[LDA] polar orthorhombic Hf0.5Zr0.5O2 (space group Pca2_1) with 6.25% of the cations replaced by Ca and 12.5% by Nb, stress-free, one quasi-random Hf13Zr13Nb4Ca2O64 cell, uniform polarization reversal with oxygen crossing the cation planes, through Pbcm (remark: the same calculation in r2SCAN+rVV10 missed its lab check; real films switch at far lower fields): intrinsic coercive field from max. dE/dP along the path, forward switching = 17.5 MV/cm, intrinsic switching field from the maximum slope of the energy path, backward = 20.7 MV/cm
[RPBE//r2SCAN+rVV10] bare ZrN(100), etch step *NH + HBr(g) → Br (on 1 Zr) + *NH-H (HBr splitting its H-Br bond; once the site has reacted with 1 HBr), 1.36 nm² cell (remark: not checked against measurements): product energy with respect to the separated reactants = -1.85 eV
[binary-encounter-Bethe (BEB) theory on Hartree-Fock orbitals with an ωB97M-V threshold] gaseous NiH(acac), name: (acetylacetonato)hydridonickel (remark: not checked against measurements; its ionization threshold is unsure; Hartree-Fock's electronic state may differ from DFT's): maximum of the total ionization cross section σ_ion(E) for electron collisions = 16.0 Å², electron impact energy at maximum σ_ion = 88 eV
[r2SCAN+rVV10] Ti_1 on Ag(111): nearest-neighbor Ag distance at the lowest-energy site = 2.73 Å, height h at the preferred adsorption site, above the top atom of the clean surface = 2.07 Å, Bader charge q in the most favorable site = 0.83 e, absolute value of the Hirshfeld-projected spin moment on the adatom, most stable site = 2.45 Bohr magnetons, energy in the hcp hollow less that in the fcc hollow = -0.005 eV